The reaction O-H* + MoCl5 → O-MoCl4* + HCl at a full inhibitor layer of (3-aminopropyl)triethoxysilane (bound by APTES + H* → SiC7H18NO2* + C2H6O; 1.4 per nm²), less one molecule per cell, on amorphous SiO2 with 4.1 OH per 100 Å² of surface (1.45 nm² surface unit cell, gas-phase pressure of 10 Pa) was studied in transition-state theory on r2SCAN+rVV10 (remark: not checked against measurements; an unconfirmed saddle; one patch of a glass that a learned potential made; the separated products may be too high; the slab has a lower form; with estimated vibrations), where its common logarithm of the net per-site reaction rate in s⁻¹ at 250 °C, competition from other reactions ignored equals 2.4, its common logarithm of the net per-site reaction rate in s⁻¹ at 400 °C, competition from other reactions ignored equals 2.1 and its common logarithm of the net per-site reaction rate in s⁻¹ at 550 °C, competition from other reactions ignored equals 1.6.